Formula; Symmetry; Theory; Result
TiPd2Au4; C2/m; r2SCAN; stiffness matrix element C46 1.0 GPa
uranium cobalt hydride UCoH6; R-3m, no. 166; r2SCAN; "Bader volume averaged over U sites 19.2 Å³; Bader volume averaged over Co sites 10.3 Å³; Bader volume averaged over H sites 5.4 Å³"